* bare β-Mo2N(001), ordered monolayer of the carboxylic acid C13H26O2 (R-COOH → RCOO* + ½ H2, R = dodecyl), 3.69 molecules per nm², 2 per cell: r2SCAN+rVV10 on rev-vdW-DF2 geometries (remark: not checked against measurements; r2SCAN+rVV10's magnetism here may be an artefact; the uncoated surface has a lower, rebuilt form) grafting energy per molecule from the vapour onto the ungrafted surface (favourable when negative) -3.43 eV
* β-Ga2O3 (C2/m, monoclinic), C_O-N_O pair, charge +1, at a 3-fold site of O, C1 symmetry: RPBE at r2SCAN's lattice d(C–N) at the defect 1.306 angstrom
* gas-phase protolysis MoH2Cp2 + (CH3)3CNH2 → MoH((CH3)3CNH)Cp2 + H2: ωB97X-D3(BJ) activation entropy ΔS‡ at 298 K and 1 bar for the singlet pathway from isolated reactants -179.6 J/(mol K), ΔZPE‡ (singlet, relative to separated reactants) -2.7 kJ/mol
* amorphous indium zinc oxide with an atomic In:Zn ratio of 1:5, Zn atom (bonded to 4 O; 3.18 Å from the defect) at interstitial H (charge -1; as H on metal; nearest metals Zn at 1.7 Å, In at 1.9 Å, Zn at 2.7 Å, Zn at 2.8 Å and Zn at 3.0 Å): LAK on r2SCAN geometries (remark: such values missed their lab check; a learned potential made the glass; usually not the lowest form at this charge; includes a lasting rearrangement of the glass) ⁶⁷Zn C_Q 31.4 MHz
* Al8Mo3 (C2/m), interstitial O next to a vacancy of Al, vacancy on the 4i Al site whose nearest neighbor is Mo at 2.55 Å, cell with β = 101°: LAK + defect scattering theory (remark: not checked against measurements; only the initial slope, as a whole at.% may add far less; may not be converged with the cell's size) isotropic average of the dilute-limit defect resistivity per at.% 3950 μΩ cm per at.%
* adsorbate-free Co(0001), surface Co atom (bonded to 9 Co, and to 2 N of the adsorbate; level with the adsorbate-free surface's top heavy atom) beside intact adsorbed N2O, coverage 1.19 per nm²: r2SCAN on r2SCAN+rVV10 geometries (remark: at best metastable, as a reacted form is lower) Bader atomic charge q(Co) in the electronic ground state 0.21 e, final-state Bader charge of Co, including the core-hole charge 0.07 e, Co local magnetic moment (spin part, ground state) 1.74 Bohr magnetons, local spin moment of Co in the presence of the core hole 0.45 Bohr magnetons
* bare anatase-phase TiO2 (101) substrate, N atom (bonded to 2 C and Si, and to Ti of the surface; one of 2 alike) of intact adsorbed SiMe2(NMe2)2, coverage 0.86 per nm²: r2SCAN+rVV10 internuclear distance of the nitrogen-carbon bond 1.49 angstrom, internuclear distance of the nitrogen-silicon bond 1.82 angstrom, adsorbate–surface N–Ti bond length 2.42 angstrom, height h above the top non-H atom of the adsorbate-free slab 1.7 angstrom
* isolated slab with 8 metal-atom layers built from bulk P42/nmc Hf0.5Zr0.5O2 in the (112) orientation, indexed on a 3.6 × 3.6 × 5.2 Å cell, Hf and Zr in alternate planes, with 1 × (O replaced by 2 Cl) on each face per 37 Å² cell: r2SCAN+rVV10 (remark: not checked against measurements; it may have no barrier to the lower form; only metastable; the k-mesh can miss a band edge) electron affinity (EA) from the bulk conduction band minimum, higher-vacuum-level face 4.50 eV, electron affinity from the bulk CBM at the surface with the lower vacuum level 4.39 eV
* clean GaAs(110) surface, etch step CH3Cl(g) → CH3 (on 1 As) + Cl (on 1 Ga) (CH3Cl breaking its C-Cl bond), 1.35 nm² cell: HSE06-D3(BJ)//r2SCAN+rVV10 (remark: not checked against measurements) forward barrier from the adsorbed state 0.73 eV, ΔE‡ measured from the separated reactants 0.16 eV, backward barrier 1.73 eV, largest energy rise from any state to a later one on the reaction profile (overall barrier) 0.73 eV
* aqueous acid attack by H3O⁺ on cluster-modeled Y2O3 (Y(OH)2(H2O)-OY(OH)2(H2O)) with hydrolytic Y-O bond rupture, 3 further explicit waters, etchant at 1 mol/L, hydrolysis: r2SCAN-D4/SMD//B3LYP-D4 (remark: this method missed its lab check; the change with temperature is unreliable; the metal has fewer neighbors than in many solids, so may react far more easily than its film; the metal may hold too few waters; ωB97M-V's barriers on metals are below measured ones; forms with a further bridge, which can be much lower, were left out) common logarithm of the transition-state theory (TST) rate per bond per second in 1 molar etchant at 80 °C 7.5, common logarithm of the transition-state theory (TST) rate per bond per second in 1 molar etchant at 160 °C 8.2
* gaseous ZnCl2(CO), name: carbonyldichlorozinc: binary-encounter-Bethe (BEB) theory on G0W0 levels//ωB97X-D3(BJ) (remark: not checked against measurements) kiz (Maxwellian, Te = 2 eV) 2e-16 m³/s, kiz (Maxwellian, Te = 3 eV) 2e-15 m³/s, kiz (Maxwellian, Te = 5 eV) 1.4e-14 m³/s, kiz (Maxwellian, Te = 10 eV) 7.9e-14 m³/s
* monoclinic HfO2, Sr_Hf-W_Hf pair, charge -1, spin 1/2, about C1 symmetry, nucleus: O with 3 Hf at 2.08 to 2.37 Å, 1 W at 2.23 Å and 1 O at 2.33 Å, 2.23 Å from the atom with the most spin: PBEsol on HSE06 geometries ¹⁷O A_iso -1.32 MHz, axial component of the ¹⁷O hyperfine tensor, (A∥ − A_iso)/2 -3.05 MHz, ¹⁷O nuclear quadrupole coupling e²Qq/h -1.99 MHz, Voronoi spin population of the atom 0.028 electrons
* bare Si(111)-(2×2) surface with adatoms, reaction SiH2Br2(g) → SiH2Br* + Br* (dissociative adsorption; SiH2Br goes to the Si rest atom and Br to the Si adatom) at an adatom and the nearest rest atom (bare Si and bare Si), 1.54 nm² cell: r2SCAN+rVV10 product-state bond length of the newly formed Si–Si bond 2.35 angstrom, interatomic distance of the newly created Br-Si bond in the reaction product 2.24 angstrom
* elementary step SiH4* → SiH3* + H* on CoSi(100) (Co/Si termination, CO precoverage 3.4 nm⁻²), 1.17 nm² cell: harmonic transition-state theory on rev-vdW-DF2 (remark: this method missed its lab check on clean surfaces' barriers) log10 of the reverse reaction rate per site in s⁻¹ at unit coverages and 300 °C 9.3, log10 of the reactive uptake coefficient at 300 °C, excluding site blocking by the layer 0.0
* atomic H adsorbed on Al-terminated γ-TiAl(110) precovered with 4.4 N(CH3)2 per nm², 1.37 nm² cell: optB88-vdW//rev-vdW-DF2 (remark: the same calculation in rev-vdW-DF2 missed its lab check on clean surfaces) formation energy referenced to gas-phase H2 -0.80 eV, coverage-induced change in adsorption energy from the clean surface (positive if weaker) -0.25 eV
* F/Al(110) (single adatom): r2SCAN+rVV10 in VASP (remark: this method missed its lab check on barriers) ΔE_hop, easy direction 0.244 eV
* 4H-SiC, Sc_Si-V_C pair, on the hexagonal site of C and the quasi-cubic site of Si, net spin 0 μB at charge +1 and 1 μB at charge 0: DFT-HSE06 (remark: from an extrapolated curve; such barriers missed their lab check, and real ones can be far lower) classical electron-capture energy barrier from the crossing of the configuration-coordinate curves, initial charge +1 0.76 eV
* amorphous indium gallium oxide with an atomic In:Ga ratio of 1:2, O atom (bonded to 2 In and 2 Ga; to 2 In and 1 Ga without the defect; 2.64 Å from the defect) at an O vacancy holding two H (charge +2; as one H on metal and a hydroxyl; the missing O was bonded to 3 Ga; nearest metals Ga at 2.0 Å, Ga at 2.1 Å, Ga at 2.3 Å, Ga at 2.8 Å and Ga at 3.1 Å): LAK on r2SCAN geometries (remark: such values missed their lab check; a learned potential made the glass) C_Q (e²qQ/h) of ¹⁷O 3.54 MHz
* initially bare α-Al2O3(0001), then modified (added HF: 0.7 per nm²), recoil ejection of F from the surface, kick along the outward normal to the F atom, which has 1 F-Al bond to the surface and is outermost, 1.37 nm² cell at 0 K, one trajectory after a recoil of 8.389 eV: r2SCAN molecular dynamics (remark: the fragment may still share charge with the slab where its flight was stopped) magnetisation integrated within the F's atomic spheres at t = 6.05 fs 0.00 Bohr magnetons, magnetisation integrated within the F's atomic spheres at t = 13.03 fs 0.00 Bohr magnetons, magnetisation integrated within the F's atomic spheres at t = 19.8 fs 0.00 Bohr magnetons, magnetisation integrated within the F's atomic spheres at t = 28.77 fs 0.00 Bohr magnetons, magnetisation integrated within the F's atomic spheres at t = 39.27 fs 0.34 Bohr magnetons
* amorphous 2:1:2 indium-gallium-zinc oxide, 12 O atoms (those within 4 Å of the defect) at an O vacancy (charge +2; the missing O was bonded to 2 In, 1 Ga and 1 Zn; nearest metals Zn at 2.0 Å, Ga at 2.5 Å, In at 2.6 Å, In at 2.7 Å and Ga at 2.8 Å): DFT-r2SCAN (remark: not checked against measurements; a learned potential made the glass; without the cell's charged background, about 0.2 eV higher per unit of positive charge) mean initial-state ΔEB(O 1s) relative to the same atoms with no defect 0.24 eV
* SiH2I2 adsorbed on Ni-terminated δ-Ni2Si(100) (axes b < a < c) precovered with 2.9 CH2CHCH2 per nm², 1.05 nm² cell: r2SCAN+rVV10//rev-vdW-DF2 (remark: the same calculation in rev-vdW-DF2 missed its lab check on clean surfaces; the layer rearranges into a higher form than its reference, and a lower one may exist; it may split as it lands; an adsorbate has partly split; an adsorbed state may be short-lived) coverage-induced change in adsorption energy from the clean surface (positive if weaker) 1.21 eV
* diffusion of the pair of substitutional Ru and a vacancy on Cu sites along the (211) twin boundary in θ-CuAl2: RPBE (remark: not checked against measurements; a path might leave an antisite behind; may depend on the cell's width; a lower path may exist) energy barrier to migration along [01-1] 1.66 eV, Ea for in-plane migration perpendicular to [01-1] 1.66 eV, lowest activation energy for migration along the boundary minus that in the bulk -0.11 eV, migration barrier in the easiest direction minus the bulk's, plus the segregation energy -0.71 eV
* gaseous CoCp(NMe3), name: (cyclopentadienyl)(trimethylamine)cobalt: G0W0@ωB97X-D3(BJ)//ωB97X-D3(BJ) (remark: not checked against measurements) vertical ionization energy from occupied level 25 (counted from the HOMO, degenerate levels as one) 25.8 eV, vertical ionization energy from occupied level 26 (counted from the HOMO, degenerate levels as one) 29.6 eV
* reaction NH3* + O* → NH2* + OH* on the Al/Ru-terminated RuAl(110) surface: optB88-vdW//rev-vdW-DF2 (remark: the same calculation in rev-vdW-DF2 missed its lab check; the barrier may be too low, as DFT didn't follow the whole path) ΔE‡ from the separately adsorbed reactants 1.15 eV
* amorphous 5:1:3 indium-gallium-zinc oxide, O atom (bonded to 3 In and 1 Zn; 2.89 Å from the defect) at an O vacancy (charge +2; the missing O was bonded to 2 In and 2 Zn; nearest metals In at 2.1 Å, Zn at 2.2 Å, In at 2.6 Å, Zn at 2.8 Å and In at 3.4 Å): HSE06 on r2SCAN geometries (remark: such values missed their lab check; a learned potential made the glass) C_Q (e²qQ/h) of ¹⁷O -2.96 MHz
* the aqueous cleavage of the Si-H bond of Si-H at a corner of a ten-atom cage cut from silicon and capped with H, as on a (111) face (a cluster model of silicon) by water (helped by H3PO4), 3 further explicit waters, etchant at 1 mol/L, associative path: r2SCAN-D4/SMD//B3LYP-D4 (remark: this method missed its lab check; the change with temperature is unreliable) common logarithm of the transition-state theory (TST) rate per bond per second in 1 molar etchant at 80 °C -8.6, common logarithm of the transition-state theory (TST) rate per bond per second in 1 molar etchant at 160 °C -6.5
* diffusion of magnesium atoms along the Σ9 coincidence-site-lattice symmetric tilt boundary (221)[1-10] in fcc copper: DFT-PBEsol (remark: the same calculation in r2SCAN missed its lab check) segregation energy relative to the most stable site in bulk Cu (negative = favourable) -0.36 eV
* bare hexagonal La2O3(0001), O atom (in C5H7O2; bonded to C, and to 3 La of the surface) of reacted acetylacetone (enol) (split into C5H7O2 (on La) and H (on O)), coverage 0.83 per nm²: r2SCAN ΔSCF on r2SCAN+rVV10 geometries (remark: not checked against measurements; other products may be lower; a little less sure, as it converged slowly) O 1s binding energy minus that of O bonded to C in gaseous acetylacetone -1.07 eV, core-hole screening contribution to the O 1s shift relative to O bonded to C in gaseous pentane-2,4-dione -1.45 eV
* antimony-doped TiO2 in the anatase (I41/amd) structure (Sb on 6.25% of Ti sites, 1.8×10²¹ Sb atoms per cm³), periodic array of neutral dopants, at the undoped r2SCAN lattice, no spin-orbit coupling: DFT-r2SCAN (remark: the same calculation in HSE06 missed its lab check; the Fermi level is uncertain) EF relative to the VB edge 3.208 eV
* Si DB with Si_2O backbonding near the Al2O3/Si(001) interface, 0.6 Å into the Si from interface 2, the lower (001) face of Si against Al2O3, total charge 0, reaction: Si• + HF → Si-F + H: LC-ωPBE (remark: one path at one site in one model; the released atom ends up bonded, not free; an end point may not be fully relaxed; more than one step, with one saddle converged; not checked against measurements) ETS − E(DB⁰) − E(HF, gas) 1.28 eV
* GaSb (F-43m, cubic), in tension along [100], other stresses relaxed: DFT-r2SCAN (remark: this method missed its lab check) ideal strength in tension (first peak of the true stress vs. strain curve) 13.6 GPa, ideal strength normalized by Young's modulus 0.214
* bare Pt(111) substrate, ordered monolayer of the amine C6H7N (R-NH2 → RNH2*, R = phenyl), 4.28 molecules per nm², 2 per cell: BEEF-vdW on rev-vdW-DF2 geometries (remark: not checked against measurements; not every molecule is bonded to the surface) grafting energy per molecule from the vapour onto the ungrafted surface (favourable when negative) -0.71 eV